Simulation summary

With DFT-PBEsol, we obtain for Co4 Hf1 Sc1 Si4 (Cmmm) a mean distance from Hf to its 16 nearest neighbours of 2.942 Å.